## monoclinic (P21/c) HfO2 with Y on 12.5% of the cation sites and compensating vacancies on 3.12% of the O sites, with the dopants clustered on neighbouring sites, Hf₂₈Y₄O₆₂ periodic cell, no epitaxial constraint, relaxed lattice
r2SCAN+rVV10 results
remark: not checked against measurements
mean optical permittivity: 4.43

## tetragonal (P42/nmc) ZrO₂:La with La at a cation-site fraction of 12.5% and compensating V_O at an O-site fraction of 3.12%, σ = 0, single SQS configuration, Zr₂₈La₄O₆₂
DFT-r2SCAN results
remark: not checked against measurements; the tetragonal cell is distorted, and is tetragonal only on average
mean optical permittivity: 4.97

## Cr-doped m-HfO₂ (P21/c), 6.25 cat% Cr, with 1.56% compensating O vacancies, σ = 0, single SQS configuration, Hf₃₀Cr₂O₆₃
DFT-HSE06 results
remark: not checked against measurements
mean optical permittivity: 4.27

## germanium-doped tetragonal-phase ZrO₂ (P42/nmc), doping level 6.25% of cation sites, εxx = εyy = -2% referred to the polar phase's (001) plane, this phase's own lowest-energy orientation, one SQS realization, Zr₃₀Ge₂O₆₄
r2SCAN+rVV10 results
remark: not checked against measurements
mean optical permittivity: 5.05

## monoclinic (P21/c) HfO2 with Y on 12.5% of the cation sites, Ti on 6.25% of the cation sites and compensating vacancies on 3.12% of the O sites, stress-free, one quasi-random Hf26Y4Ti2O62 cell
DFT-PBEsol results
remark: not checked against measurements
mean optical permittivity: 4.90

## P21/c monoclinic phase of Hf₀.₅Zr₀.₅O₂ with Ti dopants occupying 18.8% of cation sites, σ = 0, single SQS configuration, Hf₁₃Zr₁₃Ti₆O₆₄
DFT-PBEsol results
remark: not checked against measurements
mean optical permittivity: 5.50

## monoclinic HfO₂ of space group P21/c doped with La (6.25% of cation sites) and Si (3.12% of cation sites), compensated by vacancies on 1.56% of O sites, σ = 0, single SQS configuration, Hf₂₉La₂SiO₆₃
DFT-r2SCAN results
remark: not checked against measurements
mean optical permittivity: 4.44

## Al/F co-substituted tetragonal ZrO₂ of space group P42/nmc, with Al on 12.5% of cation sites and F on 6.25% of anion sites, σ = 0, single SQS configuration, Zr₂₈Al₄O₆₀F₄
r2SCAN+rVV10 results
remark: not checked against measurements; the tetragonal cell is distorted, and is tetragonal only on average
mean optical permittivity: 4.73